{"formula": "Pd12Cu6Bi", "sg": "R-3, no. 148", "xc": "DFT-r2SCAN", "Vzz(Cu) [×10²¹ V/m²]": 0.62, "Cu-site field-gradient asymmetry parameter": 0.68, "absolute value of eQV_zz/h at the copper nucleus [MHz]": 3.31, "highest ν_NQR(Cu) [MHz]": 1.78, "Vzz(Bi) [×10²¹ V/m²]": 7.76, "Bi-site field-gradient asymmetry parameter": 0.00}
{"formula": "TiTa3Mn8", "sg": "P3m1", "xc": "DFT-r2SCAN", "Vzz(Ti) [×10²¹ V/m²]": -1.37, "Ti-site field-gradient asymmetry parameter": 0.48, "absolute value of eQV_zz/h at the titanium nucleus [MHz]": 8.16, "highest ν_NQR(Ti) [MHz]": 1.71}
{"formula": "CsHgRhF6", "sg": "P312, no. 149", "xc": "DFT-r2SCAN", "Vzz(Cs) [×10²¹ V/m²]": -8.55, "Cs-site field-gradient asymmetry parameter": 0.00, "absolute value of eQV_zz/h at the cesium nucleus [MHz]": 0.709, "highest ν_NQR(Cs) [MHz]": 0.152, "Vzz(Rh) [×10²¹ V/m²]": -1.73, "Rh-site field-gradient asymmetry parameter": 0.00}
{"formula": "Sc3CuAl", "sg": "Cmcm, no. 63", "xc": "DFT-r2SCAN", "Vzz(Cu) [×10²¹ V/m²]": -0.38, "Cu-site field-gradient asymmetry parameter": 0.03, "absolute value of eQV_zz/h at the copper nucleus [MHz]": 2.04, "highest ν_NQR(Cu) [MHz]": 1.02, "Vzz(Al) [×10²¹ V/m²]": -0.09, "Al-site field-gradient asymmetry parameter": 0.87}
{"formula": "Ba5BiAt5", "sg": "C2/m, no. 12", "xc": "r2SCAN+rVV10", "Vzz(Bi) [×10²¹ V/m²]": 10.8, "Bi-site field-gradient asymmetry parameter": 0.86, "absolute value of eQV_zz/h at the bismuth nucleus [MHz]": 110, "highest ν_NQR(Bi) [MHz]": 17.2}
{"formula": "BaAuSbSe3", "sg": "P2_1/m, no. 11", "xc": "r2SCAN+rVV10", "Vzz(Ba) [×10²¹ V/m²]": 4.26, "Ba-site field-gradient asymmetry parameter": 0.85, "absolute value of eQV_zz/h at the barium nucleus [MHz]": 24.3, "highest ν_NQR(Ba) [MHz]": 13.5, "Vzz(Sb) [×10²¹ V/m²]": -6.30, "Sb-site field-gradient asymmetry parameter": 0.29}
{"formula": "AgTaS3", "sg": "Pnma", "xc": "DFT-r2SCAN", "Vzz(Ag) [×10²¹ V/m²]": -8.19, "Ag-site field-gradient asymmetry parameter": 0.20, "Vzz(Ta) [×10²¹ V/m²]": -16.7, "Ta-site field-gradient asymmetry parameter": 0.36, "absolute value of eQV_zz/h at the tantalum nucleus [MHz]": 1283, "highest ν_NQR(Ta) [MHz]": 271}
{"formula": "C8H18Cu3N12O6S2", "sg": "P-1, no. 2", "xc": "r2SCAN+rVV10", "Vzz(S) [×10²¹ V/m²]": -20.7, "S-site field-gradient asymmetry parameter": 0.40, "absolute value of eQV_zz/h at the sulfur nucleus [MHz]": 34.7, "highest ν_NQR(S) [MHz]": 17.8}
{"formula": "K2CeI6", "sg": "R-3, no. 148", "xc": "r2SCAN+rVV10", "Vzz(K) [×10²¹ V/m²]": 0.69, "K-site field-gradient asymmetry parameter": 0.00, "absolute value of eQV_zz/h at the potassium nucleus [MHz]": 1.01, "highest ν_NQR(K) [MHz]": 0.506, "Vzz(Ce) [×10²¹ V/m²]": 2.12, "Ce-site field-gradient asymmetry parameter": 0.00}
{"formula": "SrNi3Zn6", "sg": "R3m", "xc": "DFT-r2SCAN", "Vzz(Sr) [×10²¹ V/m²]": 7.92, "Sr-site field-gradient asymmetry parameter": 0.00, "absolute value of eQV_zz/h at the strontium nucleus [MHz]": 58.4, "highest ν_NQR(Sr) [MHz]": 9.74}
{"formula": "YMgPd4Zn2", "sg": "R-3m, no. 166", "xc": "DFT-r2SCAN", "Vzz(Zn) [×10²¹ V/m²]": 3.66, "Zn-site field-gradient asymmetry parameter": 0.00, "absolute value of eQV_zz/h at the zinc nucleus [MHz]": 10.8, "highest ν_NQR(Zn) [MHz]": 3.24}
{"formula": "Y4RhBr5", "sg": "C2/m, no. 12", "xc": "r2SCAN+rVV10", "Vzz(Rh) [×10²¹ V/m²]": -8.07, "Rh-site field-gradient asymmetry parameter": 0.99}
{"formula": "Ca2InGa2", "sg": "C2/m, no. 12", "xc": "DFT-r2SCAN", "Vzz(In) [×10²¹ V/m²]": 5.12, "In-site field-gradient asymmetry parameter": 0.76, "absolute value of eQV_zz/h at the indium nucleus [MHz]": 95.5, "highest ν_NQR(In) [MHz]": 15.1}
{"formula": "Rb2KVF6", "sg": "C2/m, no. 12", "xc": "r2SCAN+U", "Vzz(Rb) [×10²¹ V/m²]": -1.24, "Rb-site field-gradient asymmetry parameter": 0.84, "absolute value of eQV_zz/h at the rubidium nucleus [MHz]": 4.01, "highest ν_NQR(Rb) [MHz]": 2.23, "Vzz(K) [×10²¹ V/m²]": -0.66, "K-site field-gradient asymmetry parameter": 0.79}
{"formula": "CsTlTiO3", "sg": "Cmcm, no. 63", "xc": "DFT-r2SCAN", "Vzz(Cs) [×10²¹ V/m²]": -4.12, "Cs-site field-gradient asymmetry parameter": 0.39, "absolute value of eQV_zz/h at the cesium nucleus [MHz]": 0.342, "highest ν_NQR(Cs) [MHz]": 0.072, "Vzz(Tl) [×10²¹ V/m²]": -10.2, "Tl-site field-gradient asymmetry parameter": 0.82}
{"formula": "potassium hydrogen phosphoramidate", "sg": "P2_1/c, no. 14", "xc": "DFT-r2SCAN", "Vzz(N) [×10²¹ V/m²]": -0.35, "N-site field-gradient asymmetry parameter": 0.55, "absolute value of eQV_zz/h at the nitrogen nucleus [MHz]": 0.172, "highest ν_NQR(N) [MHz]": 0.153}
{"formula": "PbFe2(P2O7)2", "sg": "P-1, no. 2", "xc": "r2SCAN+U", "Vzz(Pb) [×10²¹ V/m²]": 22.7, "Pb-site field-gradient asymmetry parameter": 0.64}
{"formula": "ScMnP", "sg": "Pnma, no. 62", "xc": "DFT-r2SCAN", "Vzz(Sc) [×10²¹ V/m²]": -1.30, "Sc-site field-gradient asymmetry parameter": 0.33, "absolute value of eQV_zz/h at the scandium nucleus [MHz]": 6.90, "highest ν_NQR(Sc) [MHz]": 1.46, "Vzz(Mn) [×10²¹ V/m²]": 1.38, "Mn-site field-gradient asymmetry parameter": 0.68}
{"formula": "Cs3EuSb2O6", "sg": "P-3m1, no. 164", "xc": "DFT-r2SCAN", "Vzz(Sb) [×10²¹ V/m²]": -27.6, "Sb-site field-gradient asymmetry parameter": 0.00, "absolute value of eQV_zz/h at the antimony nucleus [MHz]": 362, "highest ν_NQR(Sb) [MHz]": 109, "Vzz(O) [×10²¹ V/m²]": 8.34, "O-site field-gradient asymmetry parameter": 0.06}
{"formula": "Pb2ZnTeO6", "sg": "C2/m, no. 12", "xc": "DFT-r2SCAN", "Vzz(Pb) [×10²¹ V/m²]": -5.16, "Pb-site field-gradient asymmetry parameter": 0.29, "Vzz(Zn) [×10²¹ V/m²]": -1.17, "Zn-site field-gradient asymmetry parameter": 0.49, "absolute value of eQV_zz/h at the zinc nucleus [MHz]": 3.46, "highest ν_NQR(Zn) [MHz]": 0.995}
{"formula": "Pb2MnTeO6", "sg": "Fm-3m, no. 225", "xc": "r2SCAN+U", "Vzz(Te) [×10²¹ V/m²]": 0.071, "Te-site field-gradient asymmetry parameter": 0.00, "Vzz(O) [×10²¹ V/m²]": 10.1, "O-site field-gradient asymmetry parameter": 0.00, "absolute value of eQV_zz/h at the oxygen nucleus [MHz]": 6.24, "highest ν_NQR(O) [MHz]": 1.87}
{"formula": "CaLa2H8", "sg": "Immm, no. 71", "xc": "DFT-r2SCAN", "Vzz(Ca) [×10²¹ V/m²]": 1.60, "Ca-site field-gradient asymmetry parameter": 0.07, "absolute value of eQV_zz/h at the calcium nucleus [MHz]": 1.58, "highest ν_NQR(Ca) [MHz]": 0.339, "Vzz(La) [×10²¹ V/m²]": -5.38, "La-site field-gradient asymmetry parameter": 0.43}
{"formula": "CaLa2Bi9", "sg": "P4/mmm, no. 123", "xc": "r2SCAN+rVV10", "Vzz(Ca) [×10²¹ V/m²]": 0.08, "Ca-site field-gradient asymmetry parameter": 0.00, "absolute value of eQV_zz/h at the calcium nucleus [MHz]": 0.075, "highest ν_NQR(Ca) [MHz]": 0.016}
{"formula": "Ta2Ni9Ga", "sg": "P4/mmm", "xc": "DFT-r2SCAN", "Vzz(Ta) [×10²¹ V/m²]": 1.68, "Ta-site field-gradient asymmetry parameter": 0.00, "absolute value of eQV_zz/h at the tantalum nucleus [MHz]": 129, "highest ν_NQR(Ta) [MHz]": 27.5, "Vzz(Ga) [×10²¹ V/m²]": 0.17, "Ga-site field-gradient asymmetry parameter": 0.00}